First-principles data

reaction Zr(CH3O)(MeCp)2(CH2)* → Zr(CH3O)(MeCp)2* + CH2* on Si-terminated ZrSi2(021) (axes c < a < b) by harmonic transition-state theory on RPBE//rev-vdW-DF2 -> log10 of the forward rate constant in s⁻¹ at 200 °C 2.8, log10 of the forward rate constant in s⁻¹ at 300 °C 4.5, log10 of the forward rate constant in s⁻¹ at 400 °C 5.7, common logarithm of the rate constant of the back reaction in s⁻¹ per site, at 300 °C and unit coverages 8.6
p(2×2) asymmetric-dimer model of clean Ge(100), one impact of a neutral 15 eV Ar atom, straight down the normal, aimed 1.00 Å off the Ge atom sitting 1.6 Å below the top and 1.57 Å off the Ge atom sitting 3.0 Å below the top, slab at 0 K, at the point of strongest force on the projectile by r2SCAN molecular dynamics (remark: one trajectory, not a mean) -> force on the incident particle 16.1 eV/Å, projectile–nearest Ge distance 1.87 Å, projectile depth coordinate measured from the host's highest atom (positive into the solid) 0.30 Å, E_kin of the projectile 6.40 eV